Calculated properties

atomic boron on Ru(10-10) (1.4 B/nm², most stable site) was studied in rev-vdW-DF2, where its height of the boron atom over the uppermost atoms of the pristine surface equals 0.76 Å, its nearest B–Ru separation equals 2.06 Å and its net Bader charge of B equals -0.05 e.